DFT results

r2SCAN+D3(BJ) predicts that BiP2SbTe6 (space group Cm, monoclinic) has a shortest Te–X distance (X in the first shell) of 2.533 angstrom and a maximum first-shell Te–neighbour separation r_max of 3.049 angstrom.

hybrid DFT (HSE06) gives Ge2Te5 (space group C2/m, monoclinic) a shortest Te–X distance (X in the first shell) of 2.639 angstrom and a maximum first-shell Te–neighbour separation r_max of 3.301 angstrom.